First-principles data

## gas-phase formation of TaBrF4 and BBr2F from TaF5 and BBr3 via ligand exchange
ωB97X-D3(BJ) results
distance between the newly bonded Ta and Br atoms in the first product: 2.41 angstrom
Mayer's bond order for the new tantalum-bromine bond in the first-listed product: 1.18
Hirshfeld atomic charge of tantalum in product 1: 0.90 e
length of the newly formed B–F bond in the second product: 1.31 angstrom
Mayer's bond order for the new boron-fluorine bond in the second-listed product: 1.29
Hirshfeld partial charge q(B) in the second product: 0.20 e